Computed values

| Formula | Space group | System | Theory | Remark | Electron affinity [eV] |
|---|---|---|---|---|---|
| (11-20) BiGeLiTe3 surface | P3m1 | 8.5 Å thick layer | DFT (LDA) | - | 4.01 |
| (100) N3Sc2Y surface | Cmcm | 11.4 Å thick layer | TASK | - | 1.36 |
| GaAl3P3As | - | (11-20) film, about 10 Å thick (on the ordered crystal's own axes), with Sb for the outermost As | hybrid DFT (HSE06) | - | 3.69 |
| LiBaGaP2 | C2/m | (001) surface, 8.3 Å film | vdW-DF-C09 | - | 1.90 |
| (010) AgGaTe3Zn surface | Cm | 6.5 Å thick layer | HSE12 | - | 3.74 |
| Fr2KAlCl6 | Fm-3m | (110) surface, 15.0 Å film | N12-SX | - | 1.80 |
| (11-20) Ca4MgTe5 surface | R-3m | 6.6 Å thick layer | DFT (PBEsol) | - | 3.13 |
| (010) AuSbSrTe3 surface | P2_1/m | 8.8 Å thick layer | hybrid DFT (HSE06) | - | 3.57 |
| Fe2O7P2 | - | (010)-oriented film, ca. 12 Å thick | HISS | doubtful | 2.13 |
| (11-20) Ca2LuO6Sb surface | R-3 | 8.6 Å thick layer | optPBE-vdW | - | 3.69 |
| (10-10) ordered Sn0.5Ge0.5 surface | P6_3mc | H-terminated 3.7 Å slab | hybrid DFT (HSE06) | - | 3.39 |
| (001) BaSe3 surface | Cmcm | 5.8 Å thick layer | DFT (LDA) | - | 4.21 |